Simulation summary

At the LDA level, the (110) surface of BaCu4P2 (space group C2/m) (7.6 Å film) shows a computed VBM–CBM gap of 0.0 eV.